Calculated properties

* the gas-phase ion-pair formation e⁻ + WO3 → WO2⁺ + O⁻ + e⁻: PBE0-D3(BJ)//ωB97X-D3(BJ) (remark: not checked against measurements) thermochemical onset at 0 K 13.43 eV
* bare W(100) surface, one impact of a neutral 25 eV He atom, incident along the normal, on a line that passes 0.46 Å from W at the top and 1.80 Å from W 1.5 Å below the top, slab at 0 K: r2SCAN molecular dynamics (remark: the error in the total energy is over a tenth of the energy lost; one trajectory, not a mean) final KE of the retained atoms (t = 90 fs) 0.53 eV, change in potential energy ΔU at the end of the trajectory, t = 90 fs 0.93 eV, heat carried away to the surrounding material via damping during the entire 90 fs simulation 0.02 eV